AlScO3 (No. 8) (biaxially strained by -2% in the (100) plane) was studied in GGA-PBE, where its longest O bond length in the first coordination shell equals 2.148 angstrom and its out-of-plane strain normal to (100) equals 2.118 %.

MoW2O9 (No. 65) was studied in GGA-PBEsol, where its longest O bond length in the first coordination shell equals 1.900 angstrom.

Within GGA-PBEsol, TiGeO4 (No. 65) (at 5 GPa) is found to have a longest O bond length in the first coordination shell of 1.966 angstrom and a volumetric strain of -2.093 %.

La3NbO7 (Cmcm) was studied in r²SCAN, where its longest O bond length in the first coordination shell equals 2.436 angstrom.

AuK5O2I2 (No. 55) (at 4 GPa) was studied in GGA-PBEsol, where its longest O bond length in the first coordination shell equals 2.004 angstrom and its volumetric strain equals -11.34 %.

Sn2SiGeO8 (No. 71) (biaxially strained by -0.75% in the (001) plane) was studied in GGA-PBEsol, where its longest O bond length in the first coordination shell equals 2.084 angstrom and its out-of-plane strain normal to (001) equals 0.190 %.

TiSiO4 (No. 3) (biaxially strained by +1.5% in the (100) plane) was studied in GGA-PBEsol, where its longest O bond length in the first coordination shell equals 1.814 angstrom and its out-of-plane strain normal to (100) equals 0.091 %.

Within GGA-PBEsol, Ti2N2O (No. 36) (+1% uniaxial deformation along [100]) is found to have a longest O bond length in the first coordination shell of 1.815 angstrom and a mean ε_trans of -0.440 %.